Relaxed structures from a DFT study of these cases:
- an O vacancy with added 2 H near the interface of orthorhombic Hf0.5Zr0.5O2(100) on amorphous Al2O3
- an O vacancy near the interface of orthorhombic Hf0.5Zr0.5O2(100) on amorphous Al2O3

They can include metastable forms and reference structures, such as a clean host or a free molecule. Learned potentials proposed many of the starting structures, and made any amorphous part.

A periodic cell (Al54H2Hf25O180Zr25, charge +4), relaxed in r2SCAN:
286
Lattice="11.3069 0 0 0.0483 11.343 0 0 0 24.4208" pbc="T T T"
O 6.206 1.567 0.093
O 7.108 3.948 0.066
O 3.629 8.172 0.099
O 7.503 8.705 0.109
O 4.499 10.751 0.079
O 1.411 3.392 0.176
O 4.691 4.464 0.213
O 8.625 6.12 0.158
O 10.074 10.088 0.364
O 8.945 2.162 0.455
O 11.133 6.45 0.511
O 1.81 10.976 0.523
Zr 6.428 11.063 0.91
Zr 4.141 6.37 1.028
Zr 1.91 1.625 1.135
Zr 8.863 4.258 1.134
Zr 11.091 8.328 1.209
Hf 5.54 3.022 1.441
Hf 1.075 5.058 1.396
Hf 3.246 9.72 1.44
Hf 9.864 0.617 1.525
Hf 7.538 7.216 1.486
O 3.786 1.803 1.816
O 8.168 10.937 1.967
O 10.645 4.032 2.068
O 1.538 8.593 2.058
O 5.913 6.184 2.229
O 9.432 7.923 2.411
O 0.398 1.137 2.494
O 2.784 5.637 2.516
O 5.076 10.208 2.469
O 7.3 3.41 2.563
O 6.068 1.204 2.696
O 3.853 7.995 2.73
O 1.623 3.387 2.784
O 8.359 5.671 2.793
O 10.577 10.264 2.835
O 0.36 6.398 3.106
O 7.085 8.538 3.111
O 2.632 10.94 3.114
O 9.379 1.759 3.205
O 4.867 3.934 3.211
Zr 4.338 0.647 3.684
Zr 8.791 9.669 3.671
Zr 11.126 2.9 3.758
Zr 6.575 5.13 3.835
Zr 2.096 7.429 3.758
Hf 7.541 1.851 4.044
Hf 9.864 6.384 4.049
Hf 3.058 4.089 4.081
Hf 5.31 8.661 4.061
Hf 0.791 10.907 4.063
O 3.161 2.025 4.637
O 0.93 8.87 4.646
O 7.697 11.12 4.63
O 9.985 4.353 4.672
O 5.435 6.62 4.709
O 0.136 1.284 5.132
O 2.397 5.825 5.119
O 9.197 8.106 5.09
O 4.671 10.396 5.128
O 6.921 3.539 5.188
O 5.775 1.318 5.361
O 1.278 3.562 5.402
O 8.061 5.849 5.396
O 3.529 8.134 5.385
O 10.334 10.39 5.408
O 8.831 2.043 5.825
O 4.325 4.302 5.845
O 11.107 6.584 5.825
O 6.598 8.861 5.827
O 2.066 11.088 5.843
Zr 6.488 10.916 6.345
Zr 1.938 1.798 6.367
Zr 8.724 4.097 6.381
Zr 4.203 6.369 6.367
Zr 10.992 8.649 6.35
Hf 9.976 0.637 6.679
Hf 5.479 2.887 6.705
Hf 0.948 5.157 6.681
Hf 7.743 7.439 6.688
Hf 3.247 9.713 6.706
O 3.768 1.735 7.321
O 10.549 4.037 7.335
O 6.042 6.316 7.302
O 1.523 8.594 7.304
O 8.303 10.846 7.306
O 2.696 5.68 7.703
O 0.436 1.127 7.75
O 7.223 3.436 7.768
O 9.496 7.971 7.763
O 5.03 10.213 7.822
O 6.132 1.165 8.023
O 1.593 3.398 8.035
O 8.419 5.682 8.02
O 3.9 7.959 8.024
O 10.646 10.211 8.006
O 9.377 1.805 8.482
O 4.874 4.026 8.501
O 0.367 6.295 8.495
O 7.146 8.544 8.518
O 2.675 10.81 8.514
Zr 4.367 0.609 9.011
Zr 11.082 2.903 9.014
Zr 6.561 5.208 9
Zr 2.097 7.407 8.96
Zr 8.844 9.759 9.003
Hf 7.558 1.923 9.349
Hf 3.061 4.019 9.311
Hf 9.86 6.412 9.297
Hf 0.8 10.861 9.253
Hf 5.336 8.614 9.355
O 3.185 1.999 9.942
O 0.882 8.808 9.934
O 5.401 6.608 9.987
O 7.715 11.217 9.968
O 10.124 4.424 10.101
O 2.485 5.756 10.22
O 0.132 1.22 10.312
O 6.997 3.641 10.35
O 9.267 8.162 10.399
O 8.07 5.918 10.565
O 4.726 10.34 10.591
O 10.301 10.453 10.644
O 5.731 1.401 10.707
O 1.29 3.506 10.713
O 3.459 8.086 10.707
O 8.846 2.097 11.147
O 6.762 8.923 11.149
O 2.028 10.923 11.147
O 4.355 4.278 11.287
O 10.946 6.663 11.297
Zr 1.864 1.591 11.495
Zr 3.917 6.245 11.646
Zr 11.039 8.757 11.59
Zr 6.567 10.966 11.64
Zr 8.549 4.172 11.665
Hf 0.596 5 11.88
Hf 8.005 7.395 11.884
H 5.93 8.063 11.896
Hf 10.004 0.74 12.04
Hf 3.271 9.597 12.055
Hf 5.283 2.743 12.256
O 5.939 7.216 12.492
O 2.121 5.996 12.653
O 8.423 10.834 12.695
O 3.386 1.957 12.758
O 10.311 4.126 12.768
O 1.414 8.635 12.801
O 0.373 1.64 12.903
O 7.079 3.36 13.005
O 6 0.852 13.218
O 8.13 5.815 13.162
O 9.35 8.213 13.283
O 10.884 10.361 13.284
O 3.662 7.595 13.512
O 5.057 9.665 13.453
O 2.691 10.666 13.761
O 9.443 1.918 13.899
O 1.298 3.881 13.855
Al 10.954 2.941 13.988
Al 9.256 9.926 14.034
O 4.364 3.77 14.114
Al 1.956 7.126 14.081
Al 5.306 7.777 14.066
Al 2.818 2.908 14.154
Al 1.125 9.943 14.229
Al 7.977 2.736 14.376
O 0.191 6.394 14.54
Al 6.505 0.288 14.81
O 5.763 6.073 14.761
Al 10.069 7.394 14.844
Al 4.05 10.396 14.816
Al 7.567 5.705 14.866
Al 4.352 5.101 15.224
O 7.86 10.381 15.208
O 2.662 5.763 15.278
O 1.564 8.454 15.277
H 6.785 9.187 15.293
Al 0.924 4.947 15.439
O 7.144 1.721 15.467
O 8.126 4.129 15.452
O 6.168 8.43 15.465
O 10.158 9.082 15.487
O 2.298 2.146 15.55
O 10.812 3.801 15.622
O 0.809 10.998 15.672
O 5.078 0.056 15.778
O 8.767 6.686 15.757
O 3.431 9.793 16.33
Al 1.605 0.973 16.537
Al 9.403 3.893 16.732
Al 11.146 9.958 16.698
Al 2.306 8.601 16.906
O 4.388 4.832 16.961
Al 8.327 10.214 16.997
Al 7.359 1.907 17.188
Al 6.278 8.036 17.237
O 1.179 5.181 17.251
O 9.093 2.253 17.355
O 6.693 6.327 17.425
O 7.956 8.589 17.525
Al 4.388 10.936 17.456
O 9.888 10.865 17.465
Al 2.91 5.609 17.587
O 7.312 0.189 17.682
O 3.175 7.333 17.707
O 2.774 0.49 17.781
O 0.463 1.395 17.802
O 6.434 3.16 17.79
Al 8.645 6.832 17.77
Al 5.898 4.768 17.92
O 0.883 9.169 17.855
O 5.353 9.351 17.885
O 9.129 5.056 18.005
O 10.413 7.178 18.219
Al 10.112 1.13 18.351
Al 0.225 5.831 18.61
O 5.089 0.241 18.966
Al 1.674 1.055 19.172
Al 0.13 8.321 19.325
Al 6.944 0.077 19.42
O 3.171 5.33 19.355
O 1.287 6.968 19.461
Al 5.046 9.216 19.614
O 1.732 2.821 19.743
O 5.876 4.88 19.675
O 8.042 6.754 19.704
O 10.244 2.147 19.832
O 10.905 4.752 19.847
Al 3.115 7.223 19.807
O 5.084 7.46 19.8
O 3.275 9.165 19.835
O 8.874 0.193 19.882
Al 9.095 5.1 20.027
O 0.554 11.16 19.96
O 9.882 8.875 20.137
O 6.858 1.595 20.312
O 4.491 2.789 20.325
O 8.126 3.689 20.309
Al 3.103 3.847 20.277
Al 6.353 6.401 20.337
O 6.489 9.996 20.321
Al 4.483 1.038 20.417
Al 0.154 3.207 20.444
O 2.805 0.507 20.465
Al 6.296 3.338 20.516
Al 8.637 1.984 20.635
Al 2.099 10.216 20.739
Al 10.287 10.569 20.65
O 0.879 8.911 20.97
Al 8.947 7.689 21.163
O 9.322 5.981 21.605
O 3.087 7.154 21.788
O 5.037 0.265 21.934
O 2.558 4.282 21.948
O 7.761 8.693 22.034
O 0.265 2.758 22.146
O 6.434 6.223 22.07
Al 6.361 10.275 22.082
O 6.264 3.471 22.306
O 8.771 2.042 22.392
O 0.488 6.351 22.433
Al 0.297 8.108 22.416
O 2.809 10.093 22.409
O 10.308 10.572 22.394
O 5.317 8.877 22.513
Al 2.148 5.894 22.63
Al 3.618 8.549 22.794
Al 1.838 2.976 22.936
O 9.889 7.991 22.905
Al 3.68 0.134 23.089
Al 6.597 7.759 23.097
Al 10.082 5.997 23.308
O 2.766 1.586 23.395
Al 7.349 2.453 23.436
Al 10.214 2.466 23.406
Al 6.06 4.949 23.4
Al 8.859 9.585 23.399
O 7.459 10.877 23.359
O 10.051 4.217 23.784
O 0.829 8.944 23.831
Al 0.257 10.684 23.81
O 11.152 1.1 24.241
O 5.928 6.666 24.324
O 2.416 5.829 24.363

A periodic cell (Al54H2Hf25O180Zr25, charge +4), relaxed in r2SCAN:
286
Lattice="11.3069 0 0 0.0483 11.343 0 0 0 24.4208" pbc="T T T"
O 6.186 1.548 0.104
O 7.088 3.93 0.084
O 3.611 8.155 0.113
O 7.493 8.673 0.096
O 4.475 10.732 0.079
O 1.385 3.367 0.182
O 4.669 4.448 0.224
O 8.609 6.1 0.164
O 10.055 10.059 0.368
O 8.909 2.143 0.453
O 11.114 6.426 0.515
O 1.787 10.957 0.523
Zr 6.405 11.05 0.909
Zr 4.127 6.357 1.034
Zr 1.898 1.602 1.139
Zr 8.845 4.249 1.143
Zr 11.079 8.302 1.211
Hf 1.066 5.043 1.403
Hf 3.229 9.713 1.448
Hf 9.847 0.603 1.529
Hf 5.526 3.014 1.452
Hf 7.524 7.212 1.486
O 3.773 1.8 1.816
O 8.146 10.927 1.962
O 10.631 4.024 2.063
O 1.519 8.595 2.063
O 5.893 6.196 2.232
O 9.416 7.924 2.418
O 0.382 1.141 2.496
O 2.77 5.645 2.53
O 5.059 10.215 2.477
O 7.284 3.418 2.577
O 6.056 1.208 2.705
O 3.833 8.007 2.748
O 1.61 3.396 2.791
O 8.342 5.675 2.794
O 10.555 10.277 2.847
O 0.345 6.41 3.103
O 7.067 8.541 3.112
O 2.615 10.954 3.111
O 9.362 1.762 3.2
O 4.853 3.941 3.215
Zr 4.321 0.664 3.69
Zr 8.766 9.682 3.671
Zr 11.11 2.91 3.756
Zr 6.555 5.15 3.839
Zr 2.078 7.445 3.767
Hf 7.528 1.872 4.05
Hf 9.845 6.41 4.046
Hf 3.043 4.111 4.088
Hf 5.294 8.684 4.07
Hf 0.776 10.924 4.069
O 3.143 2.048 4.631
O 0.921 8.89 4.649
O 7.692 11.141 4.633
O 9.962 4.372 4.652
O 5.413 6.643 4.71
O 0.125 1.307 5.133
O 2.386 5.856 5.142
O 9.185 8.136 5.097
O 4.661 10.426 5.138
O 6.91 3.57 5.201
O 5.767 1.35 5.358
O 1.267 3.595 5.402
O 8.048 5.886 5.386
O 3.524 8.165 5.409
O 10.334 10.413 5.421
O 8.818 2.072 5.824
O 4.311 4.339 5.845
O 11.091 6.61 5.819
O 6.582 8.893 5.831
O 2.056 11.117 5.847
Zr 1.922 1.83 6.366
Zr 8.725 4.135 6.362
Zr 4.203 6.407 6.381
Zr 10.984 8.677 6.357
Zr 6.49 10.953 6.351
Hf 9.964 0.664 6.685
Hf 5.475 2.928 6.702
Hf 0.947 5.199 6.683
Hf 7.744 7.482 6.69
Hf 3.245 9.754 6.722
O 3.764 1.78 7.288
O 10.548 4.074 7.293
O 6.045 6.344 7.285
O 1.516 8.631 7.305
O 8.305 10.862 7.31
O 0.424 1.173 7.75
O 2.7 5.73 7.744
O 7.231 3.492 7.791
O 9.495 8.014 7.773
O 5.03 10.273 7.836
O 6.143 1.219 8.002
O 1.568 3.461 8.038
O 8.418 5.745 7.995
O 10.65 10.25 8.026
O 3.894 8.025 8.072
O 9.37 1.839 8.468
O 4.862 4.082 8.488
O 0.358 6.355 8.484
O 7.15 8.594 8.525
O 2.664 10.867 8.525
Zr 4.356 0.698 8.992
Zr 11.041 2.973 9.001
Zr 6.593 5.238 8.965
Zr 2.078 7.489 8.978
Zr 8.85 9.781 9.027
Hf 3.028 4.143 9.293
Hf 9.856 6.449 9.303
Hf 0.787 10.942 9.264
Hf 7.558 1.985 9.35
Hf 5.349 8.745 9.395
O 3.15 2.1 9.888
O 5.445 6.696 9.915
O 9.953 4.438 9.954
O 0.926 8.899 9.961
O 7.756 11.285 9.959
O 0.128 1.311 10.316
O 2.432 5.879 10.293
O 6.908 3.687 10.416
O 9.29 8.169 10.433
O 5.726 1.452 10.62
O 8.024 5.979 10.57
O 4.744 10.48 10.574
O 1.279 3.66 10.748
O 10.326 10.488 10.658
O 3.537 8.238 10.79
O 8.822 2.154 11.142
O 6.766 9.049 11.149
O 4.292 4.387 11.175
O 2.035 11.053 11.175
O 11.105 6.692 11.284
Zr 1.864 1.758 11.474
Zr 4.147 6.378 11.513
Zr 11.072 8.773 11.609
Zr 6.621 11.048 11.638
Zr 8.65 4.27 11.68
Hf 7.842 7.478 11.868
Hf 10.008 0.79 12.031
Hf 5.414 2.947 12.023
Hf 0.925 5.222 12.012
Hf 3.324 9.85 12.05
O 10.48 4.246 12.63
O 5.846 7.121 12.561
O 3.48 1.978 12.663
O 8.455 10.867 12.746
O 2.549 6.219 12.804
O 0.381 1.689 12.908
O 1.487 8.667 12.856
O 7.07 3.672 12.984
O 6.344 1.345 13.072
O 8.257 5.9 13.155
O 9.347 8.227 13.226
O 10.938 10.386 13.268
O 5.25 10.407 13.421
O 9.393 2.022 13.76
O 1.426 3.947 13.801
Al 10.935 3.034 13.886
O 2.731 10.645 13.866
Al 9.365 9.886 14.008
Al 2.89 2.863 14.108
O 4.436 3.707 14.128
O 3.846 8.216 14.121
Al 7.758 2.523 14.172
Al 2.117 7.278 14.2
Al 5.431 7.487 14.192
Al 1.141 9.954 14.256
O 0.301 6.383 14.419
Al 5.772 0.505 14.47
Al 10.079 7.293 14.738
Al 7.659 5.501 14.781
O 5.847 5.92 14.893
Al 4.01 9.969 14.904
H 6.862 9.219 15.236
Al 4.38 4.982 15.287
O 2.757 5.804 15.337
O 8.158 10.355 15.332
H 7.896 11.321 15.25
O 7.103 1.352 15.357
O 8.081 3.889 15.362
Al 0.996 4.949 15.408
O 1.521 8.473 15.406
O 6.246 8.475 15.409
O 10.248 8.956 15.432
O 2.285 2.169 15.51
O 10.831 3.834 15.529
O 8.832 6.515 15.71
O 0.786 10.991 15.697
O 4.838 0.009 15.792
Al 1.608 0.985 16.511
O 3.405 9.684 16.524
Al 9.388 3.775 16.628
Al 11.203 9.832 16.678
O 4.397 4.718 17.013
Al 2.29 8.503 17.044
Al 7.366 1.758 17.074
O 9.108 2.108 17.226
O 1.209 5.126 17.236
Al 6.346 7.989 17.22
Al 8.421 10.113 17.15
O 6.706 6.272 17.432
O 8.035 8.466 17.501
O 9.986 10.748 17.542
Al 4.327 10.915 17.488
O 6.468 3.062 17.613
Al 2.938 5.52 17.632
O 7.352 0.086 17.707
Al 8.669 6.687 17.725
O 2.752 0.51 17.781
O 0.474 1.429 17.785
O 3.184 7.236 17.799
Al 5.96 4.665 17.889
O 9.102 4.912 17.938
O 0.863 9.086 17.93
O 5.432 9.288 17.895
O 10.408 7.058 18.233
Al 10.146 1.082 18.304
Al 0.24 5.739 18.612
O 5.087 0.224 18.945
Al 1.662 1.022 19.165
Al 6.918 0.029 19.431
O 3.163 5.252 19.4
Al 0.1 8.223 19.353
O 1.269 6.88 19.498
O 5.905 4.776 19.638
Al 5.05 9.114 19.606
O 8.045 6.653 19.697
O 10.206 2.076 19.799
O 1.711 2.768 19.776
O 10.878 4.674 19.835
Al 3.107 7.146 19.83
O 5.073 7.371 19.833
O 3.275 9.107 19.824
O 8.825 0.111 19.933
Al 9.082 5.031 20.039
O 0.539 11.132 19.956
O 9.861 8.806 20.135
O 6.828 1.546 20.322
O 8.117 3.62 20.328
Al 3.083 3.78 20.319
Al 6.352 6.306 20.32
O 6.445 9.954 20.331
O 2.8 0.45 20.446
Al 4.474 0.987 20.415
O 4.479 2.739 20.36
Al 0.116 3.13 20.438
Al 8.614 1.903 20.638
Al 6.285 3.277 20.564
Al 10.276 10.511 20.643
Al 2.088 10.165 20.722
O 0.86 8.867 20.968
Al 8.929 7.625 21.162
O 9.316 5.924 21.613
O 3.071 7.114 21.805
O 5.012 0.23 21.943
O 2.536 4.24 21.977
O 7.745 8.64 22.022
O 0.227 2.714 22.145
O 6.421 6.164 22.061
Al 6.329 10.242 22.089
O 6.252 3.43 22.336
O 8.752 1.995 22.396
O 0.473 6.319 22.443
Al 0.28 8.076 22.423
O 2.789 10.053 22.401
O 10.3 10.522 22.391
O 5.299 8.837 22.523
Al 2.13 5.856 22.643
Al 3.6 8.515 22.802
Al 1.796 2.938 22.943
O 9.872 7.95 22.907
Al 3.648 0.101 23.085
Al 6.582 7.714 23.08
Al 10.068 5.965 23.313
O 2.73 1.55 23.392
Al 10.186 2.437 23.409
Al 6.04 4.918 23.411
Al 8.841 9.548 23.393
O 7.436 10.841 23.356
Al 7.352 2.424 23.465
O 10.027 4.188 23.79
O 0.812 8.916 23.837
Al 0.233 10.656 23.812
O 11.12 1.073 24.245
O 5.911 6.636 24.315
O 2.4 5.808 24.377

A periodic cell (Al54H2Hf25O180Zr25, charge +4), relaxed in r2SCAN:
286
Lattice="11.3069 0 0 0.0483 11.343 0 0 0 24.4208" pbc="T T T"
O 7.107 3.939 0.042
O 6.2 1.559 0.074
O 3.634 8.166 0.096
O 7.512 8.693 0.105
O 4.5 10.745 0.071
O 1.419 3.384 0.171
O 4.689 4.455 0.199
O 8.626 6.112 0.152
O 8.945 2.154 0.447
O 10.078 10.076 0.366
O 11.133 6.444 0.503
O 1.809 10.971 0.523
Zr 6.426 11.054 0.897
Zr 4.139 6.362 1.023
Zr 1.905 1.615 1.132
Zr 8.857 4.247 1.125
Zr 11.089 8.319 1.214
Hf 5.531 3.011 1.428
Hf 1.073 5.049 1.388
Hf 3.243 9.713 1.434
Hf 9.861 0.607 1.523
Hf 7.536 7.206 1.484
O 3.782 1.793 1.807
O 8.163 10.926 1.962
O 10.642 4.022 2.051
O 1.531 8.592 2.065
O 5.905 6.183 2.223
O 9.428 7.91 2.414
O 0.394 1.124 2.491
O 7.289 3.402 2.542
O 2.777 5.631 2.514
O 5.072 10.197 2.46
O 6.061 1.191 2.678
O 3.842 7.987 2.731
O 1.616 3.379 2.775
O 8.35 5.661 2.787
O 10.568 10.252 2.839
O 0.353 6.391 3.103
O 7.078 8.526 3.107
O 2.626 10.93 3.111
O 9.371 1.755 3.19
O 4.856 3.927 3.197
Zr 4.33 0.636 3.676
Zr 11.12 2.888 3.746
Zr 8.783 9.655 3.672
Zr 6.562 5.122 3.827
Zr 2.087 7.421 3.762
Hf 7.531 1.837 4.025
Hf 9.855 6.373 4.047
Hf 3.047 4.085 4.074
Hf 5.302 8.647 4.058
Hf 0.787 10.888 4.063
O 3.15 2.02 4.623
O 9.966 4.338 4.644
O 7.694 11.108 4.625
O 5.416 6.606 4.703
O 0.925 8.854 4.659
O 0.122 1.269 5.12
O 2.383 5.82 5.132
O 9.185 8.092 5.097
O 4.659 10.38 5.118
O 6.905 3.522 5.159
O 5.762 1.301 5.338
O 1.265 3.559 5.391
O 8.054 5.832 5.398
O 3.524 8.119 5.397
O 10.328 10.367 5.414
O 8.818 2.026 5.803
O 4.307 4.301 5.832
O 11.091 6.569 5.826
O 6.588 8.844 5.82
O 2.056 11.077 5.837
Zr 6.476 10.897 6.335
Zr 1.914 1.789 6.352
Zr 8.717 4.074 6.358
Zr 4.201 6.361 6.378
Zr 10.971 8.63 6.368
Hf 9.954 0.614 6.673
Hf 5.455 2.874 6.671
Hf 0.943 5.155 6.682
Hf 7.735 7.425 6.696
Hf 3.229 9.698 6.709
O 3.741 1.738 7.29
O 10.542 4.027 7.287
O 6.041 6.282 7.28
O 1.504 8.572 7.323
O 8.285 10.829 7.314
O 0.415 1.119 7.739
O 7.204 3.418 7.723
O 2.691 5.674 7.744
O 9.489 7.946 7.787
O 5.009 10.206 7.805
O 6.096 1.152 7.987
O 1.565 3.402 8.028
O 10.62 10.198 8.03
O 8.4 5.68 8.051
O 3.878 7.954 8.058
O 9.357 1.795 8.438
O 4.856 4.011 8.476
O 0.345 6.286 8.509
O 7.136 8.535 8.495
O 2.646 10.813 8.5
Zr 4.326 0.624 8.989
Zr 11.044 2.911 8.983
Zr 6.583 5.144 8.973
Zr 2.073 7.414 8.992
Zr 8.807 9.728 9.036
Hf 7.536 1.864 9.291
Hf 3.036 4.038 9.291
Hf 9.846 6.381 9.345
Hf 0.778 10.877 9.255
Hf 5.336 8.653 9.37
O 3.112 2.017 9.9
O 5.446 6.597 9.91
O 9.966 4.36 9.968
O 0.918 8.848 9.97
O 7.681 11.2 9.952
O 0.094 1.242 10.309
O 7.015 3.584 10.296
O 2.445 5.76 10.3
O 9.261 8.108 10.458
O 4.702 10.377 10.495
O 5.674 1.392 10.683
O 1.243 3.586 10.748
O 8.044 5.875 10.734
O 10.301 10.438 10.665
O 3.527 8.1 10.762
O 8.842 2.039 11.067
O 6.781 8.941 11.091
O 2.02 11.003 11.143
O 4.354 4.239 11.192
O 11.129 6.678 11.265
Zr 1.813 1.672 11.477
Zr 4.168 6.228 11.513
Zr 8.62 3.999 11.615
Zr 11.049 8.736 11.616
Zr 6.485 10.948 11.665
Hf 7.816 7.454 11.904
Hf 9.995 0.716 12.029
Hf 0.938 5.194 11.967
Hf 3.301 9.71 12.016
Hf 5.282 2.729 12.232
O 5.828 7.035 12.543
O 3.356 1.962 12.732
O 10.395 4.398 12.664
O 8.421 10.863 12.695
O 2.528 6.206 12.806
O 0.308 1.714 12.909
O 1.446 8.655 12.862
O 7.007 3.522 12.967
O 6.109 0.993 13.188
O 5.117 9.923 13.161
O 9.339 8.209 13.292
O 10.88 10.388 13.296
O 8.115 5.918 13.503
H 9.06 5.686 13.568
O 9.321 2.231 13.708
O 1.347 3.983 13.777
O 2.716 10.669 13.787
Al 10.905 3.117 13.865
Al 9.242 9.929 14.016
Al 2.8 2.903 14.129
O 4.353 3.731 14.119
Al 5.352 7.558 14.123
Al 2.055 7.289 14.213
O 3.729 8.153 14.232
Al 1.135 10.02 14.239
Al 7.833 2.862 14.372
O 0.268 6.439 14.493
Al 6.473 0.292 14.764
Al 4.048 10.035 14.774
O 5.704 5.986 14.891
Al 10.163 7.471 14.895
H 6.938 9.165 15.179
O 7.86 10.402 15.184
Al 4.304 5.011 15.275
Al 7.483 5.818 15.335
O 6.379 8.346 15.332
Al 0.956 4.977 15.449
O 2.673 5.782 15.372
O 1.388 8.535 15.402
O 7.124 1.727 15.456
O 10.798 3.886 15.543
O 10.104 9.157 15.522
O 2.193 2.344 15.584
O 8.067 4.157 15.566
O 0.799 11.093 15.663
O 5.12 11.205 15.672
O 8.964 6.682 15.89
O 3.341 9.825 16.4
Al 1.623 1.055 16.519
Al 9.443 3.907 16.735
Al 11.198 9.994 16.693
O 4.382 4.767 17.009
Al 2.277 8.618 16.991
Al 8.386 10.21 16.957
Al 7.405 1.894 17.171
O 6.784 6.249 17.209
Al 6.362 8.028 17.165
O 9.137 2.255 17.328
O 1.167 5.171 17.279
Al 4.381 10.941 17.376
O 8.01 8.581 17.524
O 9.923 10.883 17.475
Al 2.909 5.599 17.593
O 7.352 0.176 17.662
O 2.836 0.613 17.736
O 3.156 7.322 17.729
O 0.492 1.419 17.815
O 6.452 3.107 17.823
Al 8.779 6.859 17.82
O 5.385 9.299 17.779
Al 5.916 4.715 17.905
O 0.875 9.225 17.926
O 9.183 5.05 18.041
Al 10.147 1.137 18.346
O 10.487 7.179 18.282
Al 0.276 5.822 18.676
O 5.1 0.13 18.941
Al 1.719 1.071 19.157
Al 6.993 0.04 19.4
O 3.186 5.324 19.365
Al 0.165 8.332 19.368
O 1.323 6.976 19.51
Al 5.068 9.248 19.52
O 5.919 4.902 19.64
O 8.053 6.758 19.667
O 5.121 7.474 19.742
O 10.243 2.147 19.83
O 1.747 2.819 19.757
Al 3.151 7.225 19.803
O 3.299 9.166 19.808
O 8.885 0.183 19.897
O 10.932 4.741 19.893
Al 9.115 5.076 20.03
O 0.586 11.19 19.98
O 9.902 8.882 20.151
O 6.849 1.569 20.281
O 4.516 2.78 20.276
O 8.132 3.67 20.301
Al 3.121 3.837 20.279
Al 6.369 6.421 20.332
O 6.527 9.958 20.291
O 2.854 0.502 20.432
Al 4.539 1.019 20.377
Al 0.167 3.182 20.457
Al 6.309 3.333 20.485
Al 8.637 1.964 20.63
Al 2.133 10.226 20.731
Al 10.319 10.578 20.659
O 0.899 8.934 20.991
Al 8.966 7.695 21.163
O 9.316 5.982 21.594
O 3.118 7.15 21.785
O 5.068 0.248 21.908
O 2.577 4.274 21.95
O 7.771 8.682 22.031
O 6.439 6.22 22.058
Al 6.386 10.248 22.055
O 0.275 2.736 22.154
O 6.26 3.465 22.278
O 8.769 2.032 22.385
O 0.5 6.352 22.424
Al 0.312 8.108 22.424
O 2.836 10.094 22.398
O 10.319 10.571 22.402
O 5.336 8.868 22.517
Al 2.162 5.892 22.619
Al 3.639 8.549 22.79
Al 1.852 2.966 22.935
O 9.9 7.986 22.9
Al 3.712 0.136 23.069
Al 6.609 7.748 23.099
Al 10.086 5.991 23.304
O 7.466 10.863 23.348
O 2.782 1.576 23.384
Al 7.341 2.446 23.418
Al 10.214 2.455 23.405
Al 6.056 4.94 23.385
Al 8.867 9.581 23.4
O 10.05 4.21 23.77
O 0.839 8.939 23.842
Al 0.265 10.679 23.816
O 11.152 1.093 24.245
O 5.929 6.652 24.314
O 2.416 5.823 24.356
